First-principles data

- ordered Hf$_{0.5}$Ti$_{0.5}$O$_{2}$ (space group Pc): DFT-PBEsol average volume per atom 10.5 Å^3/atom
- HfSiC$_{2}$ (space group P6$_{3}$mc): DFT-PBE electron band mass 0.53 m₀
- Ti$_{3}$GeO$_{8}$ (space group P3m1): MACE-MPA-0 (machine-learned potential) average volume per atom 23.9 Å^3/atom
- Ruddlesden-Popper PbBa$_{2}$O$_{4}$: DFT-PBE modulus of rigidity (Hill average) 42.70 GPa, Young's modulus (Voigt–Reuss–Hill average) 109.7 GPa, c$_{11}$ 148.2 GPa, c$_{12}$ 35.40 GPa, c$_{13}$ 58.50 GPa
- MnZnTe2 (space group Cm), -0.75% biaxial strain in the (010) plane: rev-vdW-DF2+U net spin moment 0.00 Bohr magnetons per atom
- Cu$_{2}$Ni$_{3}$Co$_{3}$ (space group Pmm2), (100)-plane biaxial strain: +2%: DFT-PBEsol longest Cu bond length in the first coordination shell 2.561 Å, lattice strain Δd/d$_{0}$ of the (100) planes -1.200 %
- AlIn$_{2}$ScN$_{4}$ (space group P$\bar{4}$2m): DFT-PBE modulus of rigidity (Hill average) 58.17 GPa, Young's modulus (Voigt–Reuss–Hill average) 153.5 GPa, c$_{11}$ 195.4 GPa, c$_{12}$ 118.9 GPa, c$_{13}$ 118.7 GPa
- In$_{3}$NP$_{2}$ (space group Pm), (001)-plane biaxial strain: -0.8%: PET-OMat-S (machine-learned potential) elastic strain energy 1.388 meV per atom, mean in-plane stress σ$_{∥}$ (positive = tensile) -1.223 GPa
- VScH$_{2}$ (space group Pmmm): DFT-PBEsol average volume per atom 10.0 Å^3/atom
- MoWNbS$_{6}$ (space group Cm), (100)-plane biaxial strain: +2%: PBE+D3(BJ) average volume per atom 17.9 Å^3/atom
- Ca$_{4}$GeN$_{4}$ (space group P2$_{1}$/c), (010)-plane biaxial strain: +3%: DFT-r2SCAN average volume per atom 16.1 Å^3/atom
- In2PAs (space group P-4m2), -1.2% biaxial strain in the (001) plane: DFT-PBEsol lattice strain Δd/d$_{0}$ of the (001) planes 1.327 %